Calculated properties

transgranular (lattice) diffusion of Si in fcc Rh | RPBE (remark: the same calculation in r2SCAN missed its lab check) | migration barrier of the pair of substitutional Si and a vacancy on Rh sites 1.03 eV